First-principles data

Formula, Symmetry, Theory, Remark, Heat of formation [eV per atom]
C₁₂H₁₀P₂Te₂, No. 1, LDA, doubtful: it includes the strain energy of another functional's geometry, 0.18